Simulation summary

formula & case & method & remark & result \\
\hline
clean Cu(111) & reaction HfCp(NMe2)3 → Hf(C5H5)(NMe2)2* + NMe2* (HfCp(NMe2)3 = (cyclopentadienyl)tris(dimethylamido)hafnium) at a full inhibitor layer of thiophene (bound by thiophene → C4H3S* + ½ H2; 4.7 per nm²), lateral cell area 1.48 nm², under 10 Pa of gas & transition-state theory on rev-vdW-DF2//r2SCAN+rVV10 & not checked against measurements; from a constrained structure, not a true saddle; the inhibitors move aside, over an unknown barrier; with estimated vibrations & decadic logarithm of the rate coefficient in s⁻¹ for reaction out of the adsorbed state at 250 °C -25.3 \\
methylated amorphous SiO2 (a model of SiOCH), with 2.8 Si-CH3 and 1.4 OH per nm², carrying the product of O-H* + Ru(acac)2(CO)2 → O-Ru(acac)(CO)2* + Hacac & H2 adsorbed, lateral cell area 1.45 nm², under 10 Pa of gas & transition-state theory on rev-vdW-DF2//r2SCAN+rVV10 & not checked against measurements; one patch of a glass that a learned potential made; the slab may have a lower form & log10(θ) at adsorption-desorption equilibrium for the intact molecule, 250 °C, reactions ignored -7.4 \\
clean Mo(110) & reaction [C6H6N]* + MoF6 → F* + [C6H6N]MoF5* at a full inhibitor layer of aniline (bound by aniline → C6H6N* + ½ H2; 2.6 per nm²), lateral cell area 1.54 nm², under 10 Pa of gas & transition-state theory on optB88-vdW//r2SCAN+rVV10 & not checked against measurements; each molecule is taken to wait as the bound ion; the adsorbed precursor is ionized, so this holds only at about one per cell; with estimated vibrations & decadic logarithm of the rate coefficient in s⁻¹ for reaction out of the adsorbed state at 400 °C 6.2 \\
clean W(110) & reaction [C4H9S]* + W(CO)6 → [C4H9S]W(CO)5* + CO at a full inhibitor layer of butanethiol (bound by BuSH → C4H9S* + ½ H2; 6.1 per nm²), less one molecule per cell,, A = 1.48 nm² per cell & r2SCAN+rVV10 & not checked against measurements; the reference layer relaxed to a lower form; the top may be a constrained point on the way into the layer & transition-state energy relative to the separated reactants 1.33 eV \\
disordered RuO2 layer on Ru(0001), with 3.8 OH per nm² (a model of ruthenium's native oxide) & HfCl4 adsorbed on a full inhibitor layer of butanethiol (bound by BuSH + OH* → C4H9S* + H2O; 3.8 per nm²), 1.57 nm² cell, gas at 10 Pa & transition-state theory on r2SCAN+rVV10 & not checked against measurements; one patch of a glass that a learned potential made; with estimated vibrations & log10(θ) at adsorption-desorption equilibrium for the intact molecule, 250 °C, reactions ignored -1.8 \\
bare (100) face of TiN & MoO2Cl2 adsorbed on a full inhibitor layer of methanethiol (bound by MeSH → CH3S* + ½ H2; 6.2 per nm²), less one molecule per cell,, A = 1.78 nm² per cell & optB88-vdW//r2SCAN+rVV10 & not checked against measurements & adsorption energy of the intact molecule, negative when bound -1.77 eV \\
Cu$_2$O(100) slab with 5.6 bridge-bonded OH per nm² (native Cu oxide model) & bis(acetylacetonato)dioxomolybdenum adsorbed, A = 1.43 nm² per cell & HSE06-D3(BJ)//r2SCAN+rVV10 & not checked against measurements; crowded by its periodic images; its electronic state is in doubt & adsorption energy of the intact molecule, negative when bound -1.34 eV \\
(2×1)-reconstructed Si(100) with each dimer capped by one OH and one H (OH groups all on the same side of the row) & bis(cyclopentadienyl)ruthenium adsorbed, A = 1.18 nm² per cell & r2SCAN+rVV10 & - & closest Ru···H contact, Ru of the molecule to H of the surface 2.55 Å \\
clean Ru(0001) & reaction C4H10N* → C4H9N + H* at a full inhibitor layer of butylamine (bound by BuNH2 → C4H10N* + ½ H2; 2.5 per nm²), A = 1.57 nm² per cell & transition-state theory on rev-vdW-DF2//r2SCAN+rVV10 & r2SCAN+rVV10 missed its lab check on layers' densities and losses; faster ways of decomposing weren't searched; the loss may only thin the layer & common logarithm of the net per-site reaction rate in s⁻¹ at 150 °C, competition from other reactions ignored 1.2; common logarithm of the net per-site reaction rate in s⁻¹ at 250 °C, competition from other reactions ignored 4.7; common logarithm of the net per-site reaction rate in s⁻¹ at 350 °C, competition from other reactions ignored 7.0; common logarithm of the net per-site reaction rate in s⁻¹ at 450 °C, competition from other reactions ignored 8.6 \\
hydroxylated wz-ZnO(0001) slab with a bridging OH surface density of 5.6 nm⁻² & reaction O-[C3H9Si]* + Hf(NMe2)4 → O-Hf(NMe2)3* + [C3H9Si]NMe2 (Hf(NMe2)4 = tetrakis(dimethylamido)hafnium) at a full inhibitor layer of (dimethylamino)trimethylsilane (bound by SiMe3(NMe2) + H* → SiC3H9* + C2H7N; 2.8 per nm²), A = 1.44 nm² per cell & r2SCAN+rVV10 & not checked against measurements; a higher saddle may lie on the way; from a constrained structure, not a true saddle; the polar slab has an unscreened field & transition-state energy relative to the separated reactants 2.36 eV; surface reaction barrier starting from the adsorbed state 2.92 eV \\
a-HfO$_2$ slab with 6.7 surface OH per nm² & ZrCl4 adsorbed on a full inhibitor layer of aniline (bound by aniline + OH* → C6H6N* + H2O; 4.2 per nm²), lateral cell area 1.19 nm², under 10 Pa of gas & transition-state theory on HSE06-D3(BJ)//r2SCAN+rVV10 & not checked against measurements; one patch of a glass that a learned potential made; with estimated vibrations & log10(θ) at adsorption-desorption equilibrium for the intact molecule, 250 °C, reactions ignored -7.6 \\
Si$_{0.5}$Ge$_{0.5}$(100)-(2×1) with the dangling bond of each dimer atom saturated by one H & reaction Si-H* + GeCl4 → Si-GeCl3* + HCl, A = 1.22 nm² per cell & HSE06-D3(BJ)//r2SCAN+rVV10 & r2SCAN+rVV10 missed its lab check on barriers; one random arrangement of the alloy; other bonds change too & surface reaction barrier starting from the adsorbed state 1.60 eV; transition-state energy relative to the separated reactants 1.08 eV \\
bare Ru(0001) versus β-Si3N4(0001) with 6.0 Cl and 6.0 NH per nm² & initial uptake of RuO4 with no inhibitor, precursor at 10 Pa & transition-state theory on r2SCAN+rVV10 (no better than guessing on published processes) & this method missed its lab check on sticking probabilities; first steps on ideal surfaces, not a film's selectivity; this approach missed its lab check on selectivity; uptake on Ru(0001) may be too high; uptake on chlorinated Si3N4 may be too low & log10 of the uptake rate on Ru(0001) over that on chlorinated Si$_3$N$_4$ at 150 °C 22.4; log10 of the uptake rate on Ru(0001) over that on chlorinated Si$_3$N$_4$ at 250 °C 18.9 \\
β-Si3N4(0001) with 6.0 Si-H and 6.0 NH per nm² & reaction Si-H* + MoF6 → Si-F* + MoHF5, 1.50 nm² cell, gas at 10 Pa & transition-state theory on optB88-vdW//r2SCAN+rVV10 & r2SCAN+rVV10 missed its lab check on sticking probabilities; includes a rearrangement of the surface; the adsorbed molecule has a nearly broken bond & E$_a$(from adsorbed state, 250 °C) in the Arrhenius rate law 1.65 eV; decadic logarithm of the rate coefficient in s⁻¹ for reaction out of the adsorbed state at 250 °C -4.5 \\
a-InGaZnO$_4$ slab with 6.9 surface OH per nm² & reaction [C6H5N]H* + Ru(EtCp)2 → [C6H5N]Ru(EtCp)* + EtCpH (Ru(EtCp)2 = bis(ethylcyclopentadienyl)ruthenium) at a full inhibitor layer of aniline (bound by aniline + OH* → C6H6N* + H2O; 4.3 per nm²), less one molecule per cell,, A = 1.16 nm² per cell & rev-vdW-DF2//r2SCAN+rVV10 & not checked against measurements; a higher saddle may lie on the way; crowded by its periodic images; one patch of a glass that a learned potential made; the slab has a lower form & surface reaction barrier starting from the adsorbed state 4.13 eV \\
a-MoO$_3$ surface (4.1 OH nm⁻²) representing the native oxide of molybdenum & reaction [C4H12NSi]* + Ru(tmm)(CO)3 → [C4H12NSi]Ru(tmm)(CO)2* + CO (Ru(tmm)(CO)3 = tricarbonyl(trimethylenemethane)ruthenium) at a full inhibitor layer of bis(dimethylamino)dimethylsilane (bound by SiMe2(NMe2)2 + H* → SiC4H12N* + C2H7N; 2.0 per nm²), lateral cell area 1.46 nm², under 10 Pa of gas & transition-state theory on optB88-vdW//r2SCAN+rVV10 & not checked against measurements; an unconfirmed saddle; one patch of a glass that a learned potential made; with estimated vibrations & common logarithm of the net per-site reaction rate in s⁻¹ at 150 °C, competition from other reactions ignored -12.8; common logarithm of the net per-site reaction rate in s⁻¹ at 250 °C, competition from other reactions ignored -10.5; common logarithm of the net per-site reaction rate in s⁻¹ at 350 °C, competition from other reactions ignored -8.8 \\